1. MnZnS2 in Cm: MACE-MPA-0 (machine-learned potential) compression modulus 55 GPa
2. rhombohedral ordered InGa0.5Al0.5S3 in R3, #146, ordered, space group R3, 88% unlike pairs: PBE+D2 (remark: doubtful: it includes the strain energy of another functional's geometry) ΔEf -0.63 eV/atom